Ca2RuO4 (Pbca) | r²SCAN | compression modulus: 138 GPa
SbTeSe (C2/m, no. 12), (2 0 -1) face | r2SCAN+rVV10 | surface energy γ: 0.2 J/m2
Ru₃OsP₄ (Pm, no. 6) | r²SCAN | rigidity modulus: 100 GPa | Young modulus: 259 GPa
Tl₂ZrO₃ (Cmcm, no. 63) | HSEsol | volume per atom: 18 A^3/atom
KCuThSeS2 (Cmcm) | HSE06 | calculated minimum vertical gap between the valence and conduction bands: 2.82 eV | bandgap calculated with spin–orbit coupling (SOC): 2.80 eV | density: 4.91 g/cm^3 | energy relative to competing phases: 1 meV atom⁻¹
La₂MgPtO₆ (P2₁/c, no. 14) | r2SCAN+rVV10 | density: 7.98 g/cm^3 | energy relative to competing phases: -78 meV atom⁻¹ | cohesion energy: 6.14 eV/atom
YBiSc2(BO3)4 (P1) | HSE06 | calculated minimum vertical gap between the valence and conduction bands: 5.52 eV | bandgap calculated with spin–orbit coupling (SOC): 4.55 eV
ScTi₅N₆ (C2/m, no. 12) | r²SCAN | density: 5.23 g/cm^3 | energy relative to competing phases: 9 meV atom⁻¹ | cohesion energy: 6.66 eV/atom | DOS at EF: 0.36 per eV per atom
NbPt₂Zn (I4/mmm, no. 139) | r²SCAN | heat of formation: -0.6 eV/atom
Cu3Fe4V6O24 (P-1), (010) surface | r2SCAN+U | surface energy γ: 0.5 J/m2
SrFe₂Ge₂ (C2/m, no. 12) | r²SCAN | compression modulus: 68 GPa
CaInN (P6₃mc, no. 186) | r²SCAN | rigidity modulus: 50 GPa | Young modulus: 121 GPa
HgSc₂Se₂S₂ (P-3m1, no. 164) | r2SCAN+rVV10 | magnetization M: 0.0 μ_B/atom
Co2Ge (Pnma), (210) surface | r²SCAN | work function Φ: 4.7 eV
KMn₃Sb₄ (P-3m1, no. 164) | r²SCAN | calculated band gap: 0.0 eV
wolframite-type scandium orthotantalate, (0 1 0) face, against: SiC | r²SCAN | semi-local DFT ionization potential (IP): 7.37 eV | χ (semilocal DFT): 2.70 eV